DFT results

At the DFT-r2SCAN level, Y<sub>5</sub>Si<sub>3</sub> [#140] shows a Fermi-level DOS projected onto Y 4d orbitals (per eV per Y atom) of 1.26 and a Fermi-level DOS projected onto Si 3p orbitals (per eV per Si atom) of 0.16. At the DFT-r2SCAN level, TiGa<sub>3</sub> [#139] shows a real relative permittivity (n² − k²) at 633 nm of 12 and an ε<sub>2</sub> at 633 nm of 30. At the r2SCAN+rVV10 level, Cs<sub>5</sub>RbH<sub>6</sub> [#12] shows an electron DOS mass m<sub>de</sub> of 0.93 m0, an effective conduction band density of states (300 K) of 2.2e+19 cm⁻³, an energy distance from the lowest conduction band to the next of 0.73 eV, a hole effective mass of 0.82 m0, a m<sub>dh</sub>* of 1.9 m0 and an effective density of states at the valence band edge at 300 K of 6.6e+19 cm⁻³. According to DFT-r2SCAN, Ag<sub>13</sub>In<sub>5</sub> [#6] has a cell volume per atom of 18.8 Å^3/atom. At the DFT-r2SCAN level, Zr<sub>2</sub>NiAl [#11] shows an absorption cross section per particle volume (C<sub>abs</sub>/V) for a small sphere immersed in water, 400 to 700 nm of 13 μm²/μm³ and an absorption cross section per particle volume (C<sub>abs</sub>/V) for a small sphere immersed in water, 700 to 1350 nm of 5.3 μm²/μm³. According to r2SCAN shifted to the HSE06 gap, SrCaW<sub>2</sub>O<sub>8</sub> [#119] has a direct absorption edge (α = 1 μm⁻¹) of 6.24 eV, a theoretical energy difference ΔE (absorption onset minus band gap) of 0.15 eV, a direct absorption edge (α = 10 μm⁻¹) of 6.64 eV, a direct contribution to the absorption coefficient at 589 nm of 0.00 per μm and an ideal solar cell efficiency η (thickness L = 0.5 μm, direct absorption) of 0.0 %. According to DFT-r2SCAN, Au<sub>3</sub>SbS<sub>3</sub> [#161] has an effective mass of conduction electrons within the a–b plane of 0.41 m0 and an electron m* (∥ c) of 0.45 m0. At the r2SCAN+rVV10 shifted to the HSE06 gap level, C<sub>7</sub>H<sub>5</sub>NSSe [#14] shows a RI (λ = 589 nm, ⊥ ab plane) of 1.83, a b-axis refractive index at 589 nm of 2.30 and a refractive index along the a axis at 589 nm of 2.38.